{"formula": "baddeleyite-type TiO2", "sg": "P21/c", "case": "interstitial Ti", "xc": "HSE06", "remark": "further charges may be stable", "(4+/3+) transition level above the valence band [eV]": 2.14, "(4+/3+) transition level below the conduction band [eV]": 1.70, "(3+/2+) triple donor level above the valence band [eV]": 2.80, "(3+/2+) triple donor level below the conduction band [eV]": 1.03, "(2+/1+) double donor level above the valence band [eV]": 3.11, "(2+/1+) double donor level below the conduction band [eV]": 0.73}
{"formula": "Zr2Pt2GaSb", "sg": "I-42d", "case": "missing gallium atom", "xc": "DD-RSH-CAM", "(2−/3−) triple acceptor level above the valence band [eV]": 0.98, "(2−/3−) triple acceptor level below the conduction band [eV]": 0.24}